Simulation summary

high tridymite (SiO2) / BEEF-vdW (remark: doubtful: it includes the strain energy of another functional's geometry) / formation energy: -2.81 eV/atom [measured: SiO2 (phase not stated): formation enthalpy = -910.9 kJ/mol (298.15 K, solid)]
tetragonal CaCo2SiGe (I4mm, no. 107) / r2SCAN+rVV10 / formation energy: -0.50 eV/atom
monoclinic GeSbSe (C2/m, no. 12) / LDA (remark: doubtful: it includes the strain energy of another functional's geometry) / formation energy: -0.03 eV/atom
monoclinic Fe2Zr3Si4 (C2/m, no. 12) / LDA (remark: doubtful: it includes the strain energy of another functional's geometry) / formation energy: -0.87 eV/atom
trigonal Y3Sb2Te (P-3m1, no. 164) / OFR2 (remark: doubtful: it includes the strain energy of another functional's geometry) / formation energy: -1.40 eV/atom
PdNiIn3 (P-3m1) / LDA (remark: doubtful: it includes the strain energy of another functional's geometry) / formation energy: -0.32 eV/atom
rhombohedral Te2As2S (R-3m, no. 166), atomically thin sheet, 1-layer / r2SCAN+D3(BJ) / formation energy: 0.00 eV/atom
trigonal Ra2SrPo3 (P-3m1, no. 164) / r2SCAN / formation energy: -1.76 eV/atom
HfZr4Zn (P4/mmm) / r2SCAN / formation energy: -0.07 eV/atom
hexagonal CaVGe3 (P6_3/mmc, no. 194) / r2SCAN / formation energy: -0.40 eV/atom
orthorhombic ZrTi2WN2 (Amm2, no. 38) / PBEsol / formation energy: -1.16 eV/atom
Cs4Pb4I7Cl5 (Pm) / PBEsol / formation energy: -1.34 eV/atom
tetragonal LaRhAsF (P4/nmm, no. 129) / r2SCAN / formation energy: -2.24 eV/atom
monoclinic Sc3Hf2N4 (C2/m, no. 12) / PET-OMAD-S (machine-learned potential) / formation energy: -1.87 eV/atom
Ga5As3Se3 (Pmm2) / PET-OMAD-S (machine-learned potential) / formation energy: -0.42 eV/atom
Sc3Se (I-4) / MACE-MPA-0 (machine-learned potential) / formation energy: -0.77 eV/atom
AgNCO (P21/m), sheet, 1 layer / GAM (remark: doubtful: it includes the strain energy of another functional's geometry) / formation energy: -0.22 eV/atom
rhombohedral Sc3S2 (R-3m, no. 166) / LDA (remark: doubtful: it includes the strain energy of another functional's geometry) / formation energy: -1.78 eV/atom
monoclinic Cu4Al3GaO8 (C2/m, no. 12) / SevenNet-l3i5 (machine-learned potential) / formation energy: -1.89 eV/atom
hexagonal MgZn5Se6 (P-62m, no. 189) / LDA (remark: doubtful: it includes the strain energy of another functional's geometry) / formation energy: -0.57 eV/atom
monoclinic LaTiO3 (C2/m, no. 12) / MACE-MPA-0 (machine-learned potential) / formation energy: -3.33 eV/atom
monoclinic BaSe2 (C2/c, no. 15) / LDA / formation energy: -1.41 eV/atom
orthorhombic SrSiO3 (Pna2_1, no. 33) / LDA (remark: doubtful: it includes the strain energy of another functional's geometry) / formation energy: -3.30 eV/atom [measured: SrSiO3 (C2/c): formation enthalpy = -390.4 kcal/mol (298 K)]
tetragonal WPt8 (I4/mmm, no. 139) / optPBE-vdW (remark: doubtful: it includes the strain energy of another functional's geometry) / formation energy: -0.18 eV/atom